According to r2SCAN, Ti8GaN4 (space group I4/m) has a mean atomic volume of 12 Å^3/atom.

At the r2SCAN level, Bi2Y3LaSr2Se12 (space group Pc) shows a mean atomic volume of 29 Å^3/atom.